First-principles data

Q: What does N12 give for Cu₄SnGeS₆ in Cm, #8?
A: The cell volume per atom is 18.8 Å³/atom.

Q: What does PBEsol give for Ni₂Ge in Pmmn, #59?
A: The cell volume per atom is 11.6 Å³/atom.